DFT results

Crystal; Method; Remark; Result
film of orthorhombic germanium monosulfide (001) on cubic barium stannate (110); r²SCAN+rVV10; -; "work of separation W_sep 0.68 J m-2; minimum distance across the interface d_min 1.83 Å; interface dipole -0.49 eV"
film of ferroelectric orthorhombic hafnium oxide (100) on tetragonal Zr₃GeO₈ (001); r²SCAN+rVV10; -; "work of separation W_sep 3.40 J m-2; minimum distance across the interface d_min 2.13 Å; interface dipole 0.18 eV"
film of hexagonal BaAgSb (0001) on trigonal GST (0001); r²SCAN+rVV10; -; "work of separation W_sep 0.49 J m-2; minimum distance across the interface d_min 3.31 Å; interface dipole -2.55 eV"
Fd-3m LaRu2(111) on R-3c Al2O3(0001); r²SCAN+rVV10; this method failed a lab check: work of separation; work of separation W_sep 1.97 J m-2